DFT results

At the r2SCAN on r2SCAN+rVV10 geometries level, a surface Ru atom (bonded to 9 Ru, and to 2 C of the adsorbate; 0.1 Å above the adsorbate-free surface's top heavy atom; one of 2 alike) beside intact adsorbed C2H2 on bare Ru(0001) (coverage 0.99 per nm²) shows a Bader charge of Ru (ground state) of 0.14 e and a Bader charge of Ru (with the core hole, counting its charge) of -0.17 e.